DFT results

vdW-DF3-opt1 run on Cd4 Hg2 Mg1 Te8 Zn1 [P1] finished: hole mass (harmonic mean over directions) = 0.094 m_e, energy of mixing from Cd2HgZnTe4 and Cd2HgMgTe4 in the Cm structure = 0.680 meV/atom
LDA run on Al2 In1 N4 Y1 [C2/m] (remark: doubtful) finished: hole mass (harmonic mean over directions) = 0.976 m_e
PBEsol run on Mg5SSe4 [Immm] finished: hole mass (harmonic mean over directions) = 0.568 m_e, shear modulus (Hill average) = 45.99 GPa, Young's modulus (Hill average) = 112.3 GPa, Poisson's ratio (Hill average) = 0.221, longitudinal speed of sound in a polycrystal = 5.689 km/s
HLE16 run on Cs1 I1 O6 Sr2 [R3] (remark: doubtful) finished: hole mass (harmonic mean over directions) = 7.303 m_e